According to PET-OMAD-S (machine-learned potential), tetragonal Ag1 Al6 Cu1 (P4/mmm, tetragonal) ((001) plane strained biaxially by -0.8%) has a ΔE vs. the undeformed cell of 0.885 meV per atom and an average in-plane stress (tensile positive) of -1.181 GPa.
At the WC level, tetragonal Co1 Ge3 (P4₂/mnm, tetragonal) shows an average DOS within approximately ±0.4 eV of the Fermi level of 0.527 states/eV per atom.
According to r²SCAN, orthorhombic As2 Ge1 S2 Te2 (Imm2, orthorhombic) (remark: doubtful: it includes the strain energy of another functional's geometry) has a formation energy per atom of 0.05 eV atom⁻¹.
According to HSE06, antifluorite potassium monoxide has a calculated bandgap of 3.20 eV.
At the r²SCAN level, orthorhombic Mo2 Si6 W1 (C222, orthorhombic) shows a GH of 165.6 GPa, a VRH-averaged elastic modulus E of 399.6 GPa, a Poisson's ratio (Hill) of 0.207, a longitudinal sound velocity vl (polycrystalline) of 7.705 km/s, a vt (polycrystal) of 4.685 km/s and a Debye temperature ΘD from the average sound velocity of 650.2 K.
At the PBE+SOC level, L12 AgAu₃ (Pm3̄m, cubic) ((001) plane strained biaxially by +1%) shows a mean atomic volume of 17.8 Å³/atom.
At the r²SCAN level, cubic Co4 Nb1 Ta1 (F4̄3m, cubic) shows a net spin moment of 1.06 μB per atom.
According to HSE06@PBE, rhombohedral Ag1 La1 O2 (R3̄m, rhombohedral) (remark: doubtful: the step to a band edge, which was taken from another method's bands, may not hold here) has a calculated bandgap of 4.26 eV.
According to PET-OMat-S (machine-learned potential), tetragonal Hg1 V1 Zr1 (I4mm, tetragonal) has a softest optical mode frequency at q = 0 (negative if unstable) of 78.93 cm⁻¹.
At the r2SCAN+rVV10 level, orthorhombic Co2 I2 O1 Se1 (Pmm2, orthorhombic) shows a calculated bandgap of 0.00 eV.
At the PBE level, a nanosheet of indium(II) telluride shows an electron affinity of 3.91 eV.
According to HSE06@PBE, monoclinic O4 Si1 Sn1 (C2, monoclinic) has a calculated bandgap of 4.14 eV.
At the PET-MAD-S 1.6 (machine-learned potential) level, orthorhombic O6 Pb1 Sr1 Ti1 Zr1 (Pmm2, orthorhombic) ([001] axis strained uniaxially by +3%) shows a ΔE vs. the undeformed cell of 3.411 meV per atom and a uniaxial stress σ (positive in tension) of 2.306 GPa.
According to PBEsol, tetragonal F2 Hf1 N2 Ti1 (P4̄m2, tetragonal) has a mean atomic volume of 10.5 Å³/atom.
According to PBE, a nanosheet of As2 Br2 Hf1 Ti1 (remark: doubtful) has an ionization potential (IP) of 5.12 eV.
In the lab, CdS (wurtzite, P63mc) shows a band gap of 2.42 eV (at Γ). According to B3LYP, rock-salt CdS (Fm-3m) has a calculated bandgap of 1.35 eV.